DFT results

| compound | space group | method | magnetization M [μB/atom] |
|---|---|---|---|
| monoclinic SbAsS3 | P21 | r2SCAN+rVV10 | 0.00 |